Calculated properties

Q: What does r2SCAN meta-GGA give for GeCl (R-3m)?
A: The volume per atom is 29.2 Å3/atom.

Q: What does DFT (PBEsol) give for the (01-12) face of Ni2Ga2Ge (P-3m1) (no spin)?
A: The E_surf is 1.21 J/m^2.